DFT results

Crystal  Space group  experiment  Functional  Result
MgMo$_{2}$O$_{7}$  P2$_{1}$/c  -  DFT-r2SCAN  density 3.44 g/cm³; energy above competing phases 6 meV/atom; cohesive energy 5.60 eV/atom
Nb$_{3}$W$_{2}$Si$_{3}$C  P6$_{3}$/mcm  -  r²SCAN+rVV10  density 9.81 g/cm³; cohesive energy 7.13 eV/atom; states at Fermi level 0.536 per eV per atom
Hf3Sn2B3  P-6m2  -  DFT-PBEsol  density 11.11 g/cm³; energy above competing phases 19 meV/atom; states at Fermi level 0.17 per eV per atom
KRhSe2  R-3m  -  r²SCAN+rVV10  density 5.54 g/cm³; energy above competing phases -60 meV/atom; cohesive energy 3.91 eV/atom
CaV7O8  C2/m  -  r²SCAN+U  density 5.19 g/cm³; energy above competing phases 35 meV/atom
Tl$_{2}$Zn$_{3}$S$_{4}$  C222  -  DFT-r2SCAN  density 5.93 g/cm³; cohesive energy 2.95 eV/atom
LaMg$_{2}$Pt$_{3}$  P6/mmm  -  DFT-r2SCAN  density 11.19 g/cm³; cohesive energy 4.97 eV/atom; states at Fermi level 0.408 per eV per atom
RePt  Pmma  -  DFT-r2SCAN  density 21.41 g/cm³; cohesive energy 6.68 eV/atom; states at Fermi level 0.804 per eV per atom
B$_{13}$C$_{2}$  R-3m  B6.5C (alloy, R-3m): density 2.44 g/cm³ (X-ray)  DFT-r2SCAN  density 2.46 g/cm³; energy above competing phases -7 meV/atom; cohesive energy 6.47 eV/atom; states at Fermi level 0.22 per eV per atom
Hf2CuC  P63/mmc  -  DFT-r2SCAN  density 11.71 g/cm³; energy above competing phases 179 meV/atom; cohesive energy 6.54 eV/atom; states at Fermi level 0.65 per eV per atom
TiGe$_{2}$O$_{6}$  Pmn2$_{1}$  -  DFT-r2SCAN  density 5.51 g/cm³; energy above competing phases 9 meV/atom; cohesive energy 5.59 eV/atom
Fe$_{2}$MoO$_{6}$  P4$_{2}$/mnm  -  r²SCAN+U  density 5.26 g/cm³; energy above competing phases 43 meV/atom